First-principles data

crystal & space group & system & method & conduction band minimum below the vacuum level [eV] \\
\hline
stannite Ag2CdGeSe4 (100) & I-42m, #121 & 14.7 Å slab & DFT (LDA) & 5.40 \\